DFT results

SnBa (No. 63), (0 1 0) face | DFT-PBE | surface formation energy: 0.2 J/m²